Simulation summary

| Compound | Symmetry | System | Theory | Remark | Result |
|---|---|---|---|---|---|
| potassium thallium indium bromide KTl2InBr4 | P2/m, monoclinic | - | r²SCAN | - | mean bond length between the K site and its 6 nearest neighbours 3.295 angstrom |
| sodium lithium indium oxide Na4LiInO4 | C2, monoclinic | - | GAM | - | conduction-band effective mass 0.36 mₑ |
| MoCo2 | Immm | +3% biaxial strain in the (001) plane, other dimensions held | PBEsol+DMFT | - | maximum PM-phase persistent d-shell moment 0.491 μB; maximum equal-time d-shell moment 1.789 μB; ratio of the quasiparticle effective mass to the band mass 1.802 |
| Sn4SSe2Te | Cmmm, orthorhombic | - | PET-OMat-S (machine-learned potential) | - | average volume per atom 28.2 Å3/atom |
| Pt3Cu2Ge | Cmmm | - | HSE06 | - | Debye temperature Θ_D from the average sound velocity 278.2 K |
| MnBeGeSiAs4 | I-4, tetragonal | - | BEEF-vdW | - | mean density of states in a window of roughly ±0.4 eV centred on E_F 0.134 states/eV per atom; spin polarisation in the vicinity of the Fermi level -4.38 %; maximum local spin moment 4.054 μB; enthalpy of mixing ΔH_mix from the I-4 end members Be2GeSiAs4 and Mn2GeSiAs4 24.02 meV per atom |
| Ta3Fe3Ni3Al2Ga | Imm2, orthorhombic | - | r²SCAN | - | average volume per atom 13.1 Å3/atom |
| cobalt palladium silicide CoPdSi | F-43m, cubic | - | r²SCAN | - | formation energy from the elements -0.31 eV per atom |
| Mg2GeSe4 | Fd-3m, cubic | at a pressure of 1.5 GPa | HSE06 | - | average volume per atom 22.3 Å3/atom |
| BaRhInSn | R3m | - | HSE06 | - | mean density of states in a window of roughly ±0.2 eV centred on E_F 0.564 states/eV per atom; average Fermi velocity 5.229 10⁵ m/s |
| In2GaAsSb2 | P3m1, trigonal | (0001) in-plane biaxial strain of +1.5% | rev-vdW-DF2 | doubtful: the cell isn't fully relaxed | strain energy 3.591 meV per atom; ⟨σ_∥⟩ (tension positive) 1.270 GPa |
| Zn4S3Te | R3m | -3% uniaxial strain along [0001] | Stillinger-Weber (force field) | - | strain energy 6.537 meV per atom; applied uniaxial stress (σ > 0 for tension) -3.229 GPa |